Computed values

A two-dimensional (2D) nanosheet of TiHfTaSe<sub>6</sub> [#8] (2L) was studied in HSE06+D3(BJ), where its calculated E<sub>g</sub> equals 0.00 eV.
Within PET-OMat-S (machine-learned potential), RhCo<sub>4</sub> [#187] is found to have a K<sub>0</sub> of 174 GPa.
Within hybrid DFT (HSE06), the (010) surface of Sc2InN3 [Pmmn] (4.5 Å film) is found to have a surface energy σ of 1.09 J/m².
Within DFT (r2SCAN), a neutral copper self-interstitial in CuGa<sub>5</sub> [#140] (24-atom supercell) is found to have a DOS near E<sub>F</sub> (about ±0.4 eV) of 0.317 states/eV per atom.
Within hybrid DFT (HSE06), Li<sub>2</sub>PtAl [#216] is found to have a calculated E<sub>g</sub> of 0.00 eV.
V4AuC3 [P63/mmc] was studied in hybrid DFT (HSE06), where its DOS near E<sub>F</sub> (about ±0.4 eV) equals 0.387 states/eV per atom.
RhCu6Ag2 [Imm2] was studied in r²SCAN+SOC (remark: doubtful: it includes the strain energy of another functional's geometry), where its excess enthalpy over a mechanical mixture of I4/mmm RhCu<sub>8</sub> and I4/mmm RhAg<sub>8</sub> equals 75.73 meV atom⁻¹.
Within TM, a neutral tantalum-site vacancy in TaIrO<sub>4</sub> [#12] (48-atom supercell) is found to have a total magnetization of the cell of 2.998 Bohr magnetons and a max. atomic spin moment m<sub>s</sub> of 0.847 Bohr magnetons.
A two-dimensional (2D) nanosheet of MoSSe [#160] (number of layers: 1) was studied in HSE06+D3, where its mean nearest-neighbour distance equals 2.428 Å, its thickness between the outermost atoms equals 3.204 Å and its lattice parameter along the a axis equals 3.200 Å.
Within DFT (PBEsol), Hf2GaC [P63/mmc] is found to have a DOS near E<sub>F</sub> (about ±0.4 eV) of 0.315 states/eV per atom.
Within PET-OMat-S (machine-learned potential), CoAgCu<sub>4</sub> [#99] is found to have a cell volume per atom of 12.7 Å³/atom.
Ti3TaW4 [Cmm2] was studied in hybrid DFT (HSE06), where its calculated E<sub>g</sub> equals 0.00 eV.
Within DFT (PBEsol), Cd substituting for Mg (6-fold site) in CaMg4Rh [Pmma] (1 in 16) is found to have a DOS near E<sub>F</sub> (about ±0.4 eV) of 0.528 states/eV per atom.
Within MACE-MPA-0 (machine-learned potential), a (11-20)-oriented SrZn<sub>2</sub>P<sub>2</sub> surface [#164] (8.1 Å thick film) is found to have a surface energy σ of 0.73 J/m².
Within DFT (r2SCAN), a (100)-oriented ε-HFeO<sub>2</sub> surface (8.3 Å thick film) is found to have an electron affinity χ of 5.27 eV.
Within DFT (PBEsol), KNaCa2Br6 [R3] is found to have a C<sub>33</sub> of 28.28 GPa, a C<sub>44</sub> of 10.30 GPa, a frequency of the highest optical mode at Γ in the computed cell of 203.0 cm-1, a Poisson's ratio (Voigt–Reuss–Hill average) of 0.338, a longitudinal sound velocity v<sub>l</sub> (polycrystalline) of 3.216 km s⁻¹ and a transverse elastic wave velocity in the polycrystal of 1.590 km s⁻¹.
Hf<sub>3</sub>ZrCr<sub>2</sub>Mn<sub>6</sub> [#160] was studied in DFT (r2SCAN) (remark: doubtful: it includes the strain energy of another functional's geometry), where its excess enthalpy over a mechanical mixture of R-3m Zr<sub>2</sub>CrMn<sub>3</sub> and R-3m Hf<sub>2</sub>CrMn<sub>3</sub> equals 1.054 meV atom⁻¹.
Within DFT (PBEsol), antimony on the arsenic site (4-fold site) in La<sub>2</sub>MnIr<sub>4</sub>As<sub>3</sub> [#21] (substitution level 1/9) (remark: not the ground state; doubtful: it relaxed to a cell whose proportions differ from the given one's by over 8%) is found to have a DOS near E<sub>F</sub> (about ±0.4 eV) of 0.599 states/eV per atom, a spin polarization P close to the Fermi level of -4.91 %, a total magnetization of the cell of 10.31 Bohr magnetons and a max. atomic spin moment m<sub>s</sub> of 3.281 Bohr magnetons.
The (0001) surface of Nb3W [R-3m] (5.6 Å film) was studied in DFT (LDA) (remark: doubtful), where its DOS near E<sub>F</sub> (about ±0.2 eV) equals 0.994 states/eV per atom.
Within PET-OMat-S (machine-learned potential), Sc<sub>8</sub>Ag<sub>4</sub>Zn<sub>3</sub>Cd [#42] is found to have a formation energy from the elements of -0.32 eV per atom.
Within DFT (PBEsol), a neutral molybdenum-site vacancy in Zr<sub>2</sub>MoGe<sub>6</sub> [#21] (36-site supercell, all Δμ = 0 relative to the elemental phases) is found to have a formation energy E<sub>f</sub> of 2.62 eV.
Within HSE12s, a (10-10)-oriented ZrTaAlC surface [#186] (13.7 Å thick film) is found to have a vacuum work function of 3.93 eV.
Within DFT (r2SCAN), lead on the bismuth site (site 2 of 3) in Sc<sub>3</sub>Bi<sub>2</sub>Se [#12] (substitution level 1/12) is found to have a DOS near E<sub>F</sub> (about ±0.4 eV) of 0.412 states/eV per atom.
a (10-10)-oriented FeGa<sub>2</sub>Al<sub>6</sub> surface [#189] (6.1 Å thick film) was studied in WC (remark: doubtful: it includes the strain energy of another functional's geometry), where its surface energy σ equals 0.96 J/m².